Computed values

Compound & Symmetry & Theory & Remark & Result \\
\hline
Ba$_2$AuSi & Cmcm, orthorhombic & r²SCAN & - & imaginary part of the interband dielectric function at 0.5 eV 7.4; imaginary part of the interband dielectric function at 0.75 eV 21; imaginary part of the interband dielectric function at 1 eV 22; imaginary part of the interband dielectric function at 1.25 eV 20; imaginary part of the interband dielectric function at 1.5 eV 13; imaginary part of the interband dielectric function at 2 eV 7.1 \\
YSc$_2$Pd$_2$ & P4/mbm, tetragonal & r²SCAN & - & lightness (L*) 76; CIELAB a* (+ red, − green) -1; CIELAB b* 10; CIE 1976 a,b chroma 10 \\
Ni$_7$GaAs$_2$ & I4/mmm, tetragonal & r²SCAN & metallic, and in good metals electrons carry most of the heat & B/G 2.64; P-wave velocity V$_P$ 5.67 km s⁻¹; shear wave velocity 2.84 km s⁻¹; mean sound velocity v$_m$ 3.19 km s⁻¹; T$_D$ 411 K; minimum lattice thermal conductivity 1.2 W m⁻¹ K⁻¹ \\
scandium oxysulphide (Sc$_2$O$_2$S) & P$\bar{3}$m1, trigonal & r2SCAN shifted to the HSE06 gap & - & refractive index for 589 nm light polarised normal to the c axis 2.45; index of refraction for c-polarized light (589 nm) 2.47 \\
CrGeOS & Amm2, orthorhombic & r2SCAN+rVV10 & - & Fermi-level DOS projected onto Cr 3d orbitals (per eV per Cr atom) 0.23; Fermi-level DOS projected onto Ge 4s orbitals (per eV per Ge atom) 0.038; Fermi-level DOS projected onto Ge 4p orbitals (per eV per Ge atom) 0.37; Fermi-level DOS projected onto O 2p orbitals (per eV per O atom) 0.084; Fermi-level DOS projected onto S 3p orbitals (per eV per S atom) 0.094 \\
Y$_3$Pt$_2$Zn & P4/mmm, tetragonal & r²SCAN & metallic, and in good metals electrons carry most of the heat & B/G 2.44; P-wave velocity V$_P$ 4.00 km s⁻¹; shear wave velocity 2.06 km s⁻¹; mean sound velocity v$_m$ 2.31 km s⁻¹; T$_D$ 247 K; minimum lattice thermal conductivity 0.58 W m⁻¹ K⁻¹ \\
Pd$_2$Pt$_8$Ga & C2/m, monoclinic & r²SCAN & - & resistivity–mean free path product along the worst axis 14.1 ×10⁻¹⁶ Ω m² \\
Ta$_3$Cr & Immm, orthorhombic & r²SCAN & - & imaginary part of the interband dielectric function at 0.5 eV 50; imaginary part of the interband dielectric function at 0.75 eV 40; imaginary part of the interband dielectric function at 1 eV 37; imaginary part of the interband dielectric function at 1.25 eV 30; imaginary part of the interband dielectric function at 1.5 eV 25; imaginary part of the interband dielectric function at 2 eV 21 \\